First-principles data

amorphous SiO₂ with a surface OH density of 4.1 nm⁻², band of the Si-O stretch of O bonded to Ru and Si (mixed with the Si-O stretch of OH bonded to Si; one mode per cell) at the reacting site before the step O-H* + O-Ru(EtCp)* → (O)2Ru* + EtCpH (earlier: Ru(EtCp)(dmpd) binds at O-H and loses dmpd as Hdmpd; dmpd = 2,4-dimethylpentadienyl), 1.5 nm² surface cell by r2SCAN+rVV10 (remark: such values missed their lab check in r2SCAN+rVV10; one small patch, and a learned potential made the glass) → harmonic wavenumber 1007 cm-1, vibrational wavenumber in the harmonic approximation with hydrogen exchanged for deuterium 1013 cm-1
hydroxylated monoclinic HfO2(-111), with 2.3 terminal OH and 2.3 bridging OH per nm², band of the Hf-O stretch of OH bonded to Hf (mixed with the torsion of OH bonded to Hf; one mode per cell) at the reacting site before the step O-H* + InMe3 → O-InMe2* + CH4, 1.3 nm² cell by r2SCAN+rVV10 (remark: such values missed their lab check in r2SCAN+rVV10) → harmonic wavenumber 536 cm-1